Calculated properties

Sr-Pt-Cu compound Sr2Pt3Cu (space group R-3m, rhombohedral) / r²SCAN / N(E_F) with SOC 0.53 per eV per atom
Mn-Ni-Sn compound Mn3Ni3Sn2 (space group R3m, rhombohedral) / r²SCAN / formation energy per atom -0.18 eV/atom
germania (space group I4/m, tetragonal) / r²SCAN / C16 -17.7 GPa
Y-Zn-In compound Y2ZnIn (space group P4/mmm, tetragonal) / r²SCAN / modulus of rigidity 38.1 GPa / E-modulus 95.6 GPa / Poisson's ratio (μ) 0.25 / D_calc 6.07 g/cm³ / bulk modulus 64.5 GPa / universal anisotropy 1.2
Sc3Cu2Al7 (space group R-3m) / r²SCAN / modulus of rigidity 75.9 GPa / E-modulus 183 GPa / Poisson's ratio (μ) 0.20 / D_calc 3.72 g/cm³ / bulk modulus 102 GPa / universal anisotropy 0.01
Ba-Ca-Ag-Bi compound BaCaAg2Bi2 (space group P-3m1, trigonal) / r2SCAN+rVV10 (remark: metallic, and in good metals electrons carry most of the heat) / K/μ 1.67 / longitudinal speed of sound 3.21 km s⁻¹ / transverse sound velocity 1.85 km s⁻¹ / average speed of sound 2.06 km s⁻¹ / Debye temperature (Θ_D) 199 K / amorphous limit of the lattice thermal conductivity 0.41 W/m·K
Y-Zn-In compound Y4ZnIn (space group P4/mmm, tetragonal) / r²SCAN / principal component of the electric field gradient at the zinc site -0.81 ×10²¹ V/m² / EFG asymmetry parameter η at the Zn site 0.00 / magnitude of C_Q(Zn) 2.38 MHz / highest nuclear quadrupole resonance frequency of zinc 0.713 MHz / principal component of the electric field gradient at the indium site -7.79 ×10²¹ V/m² / EFG asymmetry parameter η at the In site 0.00
La2Cu4Sn3Ge (lanthanum copper tin germanide) (space group P-4m2, tetragonal) / r²SCAN / CIELAB lightness 77 / CIELAB red-green coordinate a* -1 / b* 2 / colour coordinate C* (CIELAB) 2